Computed values

orthorhombic Bi₃NF₆ (#57), compare: mixture; LDA; volume in the local-density approximation: 14.03 Å3/atom; energy of formation ΔEf (DFT-LDA): -2.042 eV/atom
Ba2SrI6 (P-62m); vdW-DF-cx; net spin moment: 0.0 Bohr magnetons per atom
cubic CoNiAl₂ (#225); PBE; largest site-resolved magnetic moment: 0.59 Bohr magnetons; volume magnetization μ0M: 0.19 T; abs((N_↑ − N_↓)/(N_↑ + N_↓)) at EF: 27 %; magnetic energy difference ΔE = E_other − EFM (lowest-energy other order): 12 meV per magnetic atom
hexagonal ordered Ba₀.₅Sr₀.₅O (#194); PBE; density: 5.47 g/cm^3; E_coh per atom: 4.97 eV/atom
monoclinic Na₂CdO₂ (#14); r²SCAN; density: 4.30 g/cm^3; E_coh per atom: 3.08 eV/atom
LaFeReO6 (P1); r²SCAN; density: 6.90 g/cm^3; formation energy with respect to competing phases: 82 meV/atom; E_coh per atom: 5.95 eV/atom; density of states at the Fermi energy: 0.19 per eV per atom
monoclinic Na₃Bi₃O₈ (#12); r²SCAN; density: 6.11 g/cm^3; formation energy with respect to competing phases: 73 meV/atom; E_coh per atom: 3.62 eV/atom
Gd3Pd6Si4 (Cmmm); r²SCAN; formation enthalpy: -0.9 eV/atom
Cs6OI2 (P4/mnc); PBE; formation enthalpy: -1.0 eV/atom
orthorhombic calcium metatantalate (#26), gap: HSE06, wavelength: 589, thickness: 500; an independent-particle absorption spectrum (r²SCAN, shifted to HSE06's gap); Abbe number Vd: 28.8
rock-salt cobaltous oxide (#225); HSE06; Heyd–Scuseria–Ernzerhof (HSE06) energy gap Eg: 3.53 eV
half-Heusler ZrRuTe; r²SCAN with spin-orbit coupling; bandgap computed using r2SCAN with SOC: 1.39 eV
tetragonal LiCa₂FeN₂ (#132); r²SCAN; largest site-resolved magnetic moment: 2.60 Bohr magnetons; volume magnetization μ0M: 0.38 T; abs((N_↑ − N_↓)/(N_↑ + N_↓)) at EF: 93 %; magnetic energy difference ΔE = E_other − EFM (lowest-energy other order): 12 meV per magnetic atom
hexagonal K₃Pd(CN)₃ (#189); HSE06; calculated minimum direct band gap: 2.92 eV
NbNi2Be3 (Pmn21); r²SCAN; density: 6.40 g/cm^3; E_coh per atom: 4.83 eV/atom; density of states at the Fermi energy: 0.457 per eV per atom
Sc2OCl (R-3m); r²SCAN+rVV10; density: 3.98 g/cm^3; formation energy with respect to competing phases: 326 meV/atom; E_coh per atom: 5.33 eV/atom; density of states at the Fermi energy: 0.73 per eV per atom
Sillén-type BaBiO₂Br (#63); r²SCAN; average volume per atom: 23 Å3/atom
rhombohedral GdCoF₆ (#148); r²SCAN; density: 5.02 g/cm^3; formation energy with respect to competing phases: 69 meV/atom; E_coh per atom: 4.96 eV/atom
orthorhombic K₂NaScP₂ (#72); r²SCAN; formation enthalpy: -0.9 eV/atom
rock-salt scandium(II) oxide; PBE; modulus of rigidity (G): 98 GPa; Young's modulus (Y): 248 GPa
orthorhombic bismuth selenide bromide (#62); r²SCAN; density: 6.35 g/cm^3; formation energy with respect to competing phases: -19 meV/atom; E_coh per atom: 2.68 eV/atom [measured: density 6.94 g/cm³ (298 K, X-ray)]
monoclinic CeFe₄Pd₁₁ (#12); PBE; density: 10.35 g/cm^3; formation energy with respect to competing phases: 33 meV/atom; E_coh per atom: 4.29 eV/atom; density of states at the Fermi energy: 0.65 per eV per atom
Lu(OH)3 (P63/m); r²SCAN; average volume per atom: 8 Å3/atom
hexagonal Sm₅Ge₃C (#193); PBEsol with Hubbard-I f levels; calculated band gap in the Hubbard-I approximation (zero or set by a 4f level): 0.0 eV